DFT results

Formula & Case & Functional & Remark & Result \\
\hline
reactant-side complex (gas-phase protolysis, AlH(CH$_{3}$)$_{2}$ + CH$_{3}$CH$_{2}$OH → AlH(CH$_{3}$CH$_{2}$O)(CH$_{3}$) + CH$_{4}$) & singlet state & ωB97X-D3(BJ) & - & entropy at 298 K and 1 bar relative to the separated reactants -166.3 J/(mol K); total Hirshfeld charge on the first reactant's atoms -0.30 e \\
PtF$_{6}$·HN(CH$_{3}$)$_{2}$ adduct preceding gas-phase protolysis to Pt(N(CH$_{3}$)$_{2}$)F$_{5}$ and HF & in the S = 1 spin state & ωB97X-D3(BJ) & - & entropy at 298 K and 1 bar relative to the separated reactants -119.0 J/(mol K); total Hirshfeld charge on the first reactant's atoms -0.67 e; net spin population on the first reactant's atoms 1.01 \\
the reactant complex of the gas-phase abstraction Al(CH3CH(CH3)O)(CH3)2 + CF3 → Al(CH3C(CH3)O)(CH3)2 + CHF3 & doublet & ωB97X-D3(BJ) & - & entropy at 298 K and 1 bar relative to the separated reactants -165.7 J/(mol K); Al-C distance (additional bond between the two reactants) 2.63 Å; Al-C Mayer bond order (additional bond between the two reactants) 0.17; total Hirshfeld charge on the first reactant's atoms -0.15 e; net spin population on the first reactant's atoms 0.15 \\
product adduct in the gas-phase ligand-exchange reaction of RuOF$_{4}$ with AlH(CH$_{3}$)$_{2}$ to give RuH(O)F$_{3}$ and Al(CH$_{3}$)$_{2}$F & singlet state & ωB97X-D3(BJ) & - & entropy at 298 K and 1 bar relative to the separated reactants -165.7 J/(mol K); F-Al distance (additional bond between the two reactants) 1.85 Å; F-Al Mayer bond order (additional bond between the two reactants) 0.50; total Hirshfeld charge on the first reactant's atoms -0.15 e \\
RhHCl2···GeH3Cl product complex formed by gas-phase ligand exchange between RhCl3 and GeH4 & multiplicity: singlet & ωB97X-D3(BJ) & a ground state's spin is unsure & entropy at 298 K and 1 bar relative to the separated reactants -145.9 J/(mol K) \\
reactant complex of the gas-phase oxidative addition Ru(cod)(CO)2 + HCl → RuH(cod)Cl(CO)2 & singlet; cod: 1,5-cyclooctadiene & ωB97X-D3(BJ) & - & entropy at 298 K and 1 bar relative to the separated reactants -133.3 J/(mol K); total Hirshfeld charge on the first reactant's atoms 0.13 e \\
entrance-channel complex of the gas-phase In(C$_{2}$H$_{5}$)(CH$_{3}$)$_{2}$ + Zn(C$_{2}$H$_{5}$)$_{2}$ → In(C$_{2}$H$_{5}$)$_{2}$(CH$_{3}$) + Zn(C$_{2}$H$_{5}$)(CH$_{3}$) exchange reaction & singlet state & ωB97X-D3(BJ) & - & entropy at 298 K and 1 bar relative to the separated reactants -194.9 J/(mol K); total Hirshfeld charge on the first reactant's atoms -0.08 e \\
reactant complex of the gas-phase insertion Al(CH3CH(CH3)O)(CH3)2 + GeH2 → Al(CH3CH(CH3)O)(GeH2CH3)(CH3) & singlet state & ωB97X-D3(BJ) & - & entropy at 298 K and 1 bar relative to the separated reactants -183.7 J/(mol K); Al-H distance (additional bond between the two reactants) 1.81 Å; Al-H Mayer bond order (additional bond between the two reactants) 0.37; O-Ge distance (additional bond between the two reactants) 2.02 Å; O-Ge Mayer bond order (additional bond between the two reactants) 0.48; total Hirshfeld charge on the first reactant's atoms 0.03 e \\
the reactant complex of the gas-phase ligand exchange YCl3 + SiH(CH3)3 → YHCl2 + SiCl(CH3)3 & singlet & ωB97X-D3(BJ) & - & entropy at 298 K and 1 bar relative to the separated reactants -147.1 J/(mol K); Y-Si distance (additional bond between the two reactants) 3.13 Å; Y-Si Mayer bond order (additional bond between the two reactants) 0.14; Y-C distance (additional bond between the two reactants) 2.74 Å; Y-C Mayer bond order (additional bond between the two reactants) 0.20; total Hirshfeld charge on the first reactant's atoms -0.32 e \\
product complex of the gas-phase ligand exchange Cu(dmap)2 + AlCl3 → Cu(dmap)Cl + Al(dmap)Cl2 & doublet; dmap: 1-dimethylamino-2-propoxide & ωB97X-D3(BJ) & - & entropy at 298 K and 1 bar relative to the separated reactants -196.6 J/(mol K); O-Al distance (additional bond between the two reactants) 1.86 Å; O-Al Mayer bond order (additional bond between the two reactants) 0.61; total Hirshfeld charge on the first reactant's atoms 0.60 e; net spin population on the first reactant's atoms 0.91 \\
intermediate complex in the ligand exchange Ni(CH$_{3}$)Cl + Al(CH$_{3}$)$_{3}$ → Ni(CH$_{3}$)$_{2}$ + Al(CH$_{3}$)$_{2}$Cl in the gas phase & spin triplet, original bonds retained alongside the new ones & ωB97X-D3(BJ) & - & entropy at 298 K and 1 bar relative to the separated reactants -185.3 J/(mol K); Ni-Al distance (additional bond between the two reactants) 2.38 Å; Ni-Al Mayer bond order (additional bond between the two reactants) 0.22; Ni-C distance (additional bond between the two reactants) 2.32 Å; Ni-C Mayer bond order (additional bond between the two reactants) 0.35; total Hirshfeld charge on the first reactant's atoms -0.04 e \\
intermediate of the gas-phase oxidative addition IrCp + CH4 → IrH(CH3)Cp & spin triplet, original bonds retained alongside the new ones & ωB97X-D3(BJ) & - & entropy at 298 K and 1 bar relative to the separated reactants -137.6 J/(mol K); Ir-H distance (additional bond between the two reactants) 1.99 Å; Ir-H Mayer bond order (additional bond between the two reactants) 0.17; total Hirshfeld charge on the first reactant's atoms -0.10 e; net spin population on the first reactant's atoms 1.85 \\
reactant complex of the gas-phase protolysis TaH2Cp2F + HF → TaHCp2F2 + H2 & singlet state & ωB97X-D3(BJ) & - & entropy at 298 K and 1 bar relative to the separated reactants -126.0 J/(mol K); F-H distance (additional bond between the two reactants) 1.52 Å; F-H Mayer bond order (additional bond between the two reactants) 0.13; total Hirshfeld charge on the first reactant's atoms 0.15 e \\
reactant complex of the gas-phase oxidative addition Ir(EtCp)(CO) + HCl → IrH(EtCp)Cl(CO) & in the S = 1 spin state & ωB97X-D3(BJ) & - & entropy at 298 K and 1 bar relative to the separated reactants -124.1 J/(mol K); total Hirshfeld charge on the first reactant's atoms 0.10 e; net spin population on the first reactant's atoms 1.82 \\
reactant complex of the gas-phase ligand exchange MoO2F2 + Al(N(CH3)2)3 → MoO2(N(CH3)2)F + Al(N(CH3)2)2F & singlet state & ωB97X-D3(BJ) & - & entropy at 298 K and 1 bar relative to the separated reactants -191.1 J/(mol K); O-Al distance (additional bond between the two reactants) 1.86 Å; O-Al Mayer bond order (additional bond between the two reactants) 0.65; total Hirshfeld charge on the first reactant's atoms -0.08 e \\
intermediate complex in the ligand exchange WH$_{2}$Cl$_{4}$ + BH$_{3}$ → WH$_{3}$Cl$_{3}$ + BH$_{2}$Cl in the gas phase & singlet state, old and new bonds both present & ωB97X-D3(BJ) & - & entropy at 298 K and 1 bar relative to the separated reactants -154.3 J/(mol K); W-B distance (additional bond between the two reactants) 2.60 Å; W-B Mayer bond order (additional bond between the two reactants) 0.23; total Hirshfeld charge on the first reactant's atoms 0.16 e \\
the product complex of the gas-phase ligand exchange Al(CH3)F2 + Al(CH3)3 → Al(CH3)2F + Al(CH3)2F & singlet & ωB97X-D3(BJ) & - & entropy at 298 K and 1 bar relative to the separated reactants -187.7 J/(mol K); F-Al distance (additional bond between the two reactants) 1.84 Å; F-Al Mayer bond order (additional bond between the two reactants) 0.56; total Hirshfeld charge on the first reactant's atoms 0.00 e \\
reactant complex of the gas-phase ligand exchange Cu(dmap)2 + SiH2Cl2 → CuH(dmap) + SiHCl2OCH(CH2N(CH3)2)(CH3) & doublet; dmap: 1-dimethylamino-2-propoxide & ωB97X-D3(BJ) & - & entropy at 298 K and 1 bar relative to the separated reactants -185.4 J/(mol K); Cu-Cl distance (additional bond between the two reactants) 2.66 Å; Cu-Cl Mayer bond order (additional bond between the two reactants) 0.25; total Hirshfeld charge on the first reactant's atoms 0.33 e; net spin population on the first reactant's atoms 0.99 \\
reactant complex (RC) for ReCl5 + (CH3)2NNH2 → Re(CH3N(CH3)NH)Cl4 + HCl (protolysis, gas phase) & triplet multiplicity & ωB97X-D3(BJ) & - & entropy at 298 K and 1 bar relative to the separated reactants -191.6 J/(mol K); total Hirshfeld charge on the first reactant's atoms -0.61 e; net spin population on the first reactant's atoms 2.00 \\
the product complex of the gas-phase ligand exchange NiCl2 + Ga(CH3)3 → Ni(CH3)Cl + Ga(CH3)2Cl & triplet & ωB97X-D3(BJ) & - & entropy at 298 K and 1 bar relative to the separated reactants -145.9 J/(mol K); Cl-Ga distance (additional bond between the two reactants) 2.38 Å; Cl-Ga Mayer bond order (additional bond between the two reactants) 0.49; total Hirshfeld charge on the first reactant's atoms -0.01 e; net spin population on the first reactant's atoms 1.78 \\
the reactant complex of the gas-phase protolysis Sn(N(CH3)2)4 + CH3OH → Sn(N(CH3)2)3(CH3O) + HN(CH3)2 & singlet & ωB97X-D3(BJ) & - & entropy at 298 K and 1 bar relative to the separated reactants -135.8 J/(mol K); total Hirshfeld charge on the first reactant's atoms 0.09 e \\
intermediate complex in the ligand exchange TaH(CH$_{3}$O)$_{4}$ + BH$_{3}$ → TaH$_{2}$(CH$_{3}$O)$_{3}$ + BH$_{2}$OCH$_{3}$ in the gas phase & singlet state, old and new bonds both present & ωB97X-D3(BJ) & - & entropy at 298 K and 1 bar relative to the separated reactants -166.1 J/(mol K); Ta-B distance (additional bond between the two reactants) 2.62 Å; Ta-B Mayer bond order (additional bond between the two reactants) 0.20; total Hirshfeld charge on the first reactant's atoms 0.25 e \\
complex formed by Ti(CH$_{3}$)Cl$_{3}$ and SiH$_{3}$N(CH$_{3}$)$_{2}$ in the gas phase before they exchange ligands to produce Ti(N(CH$_{3}$)$_{2}$)(CH$_{3}$)Cl$_{2}$ and SiH$_{3}$Cl & singlet state & ωB97X-D3(BJ) & - & entropy at 298 K and 1 bar relative to the separated reactants -187.2 J/(mol K); total Hirshfeld charge on the first reactant's atoms -0.12 e \\
reactant complex of the gas-phase abstraction Ni(Me-amd)2 + OH → Ni(CH3NC(CH3)NCH2)(Me-amd) + H2O & doublet; Me-amd: N,N'-dimethylacetamidinate & ωB97X-D3(BJ) & - & entropy at 298 K and 1 bar relative to the separated reactants -142.5 J/(mol K); Ni-O distance (additional bond between the two reactants) 1.81 Å; Ni-O Mayer bond order (additional bond between the two reactants) 1.03; total Hirshfeld charge on the first reactant's atoms 0.28 e; net spin population on the first reactant's atoms 0.97 \\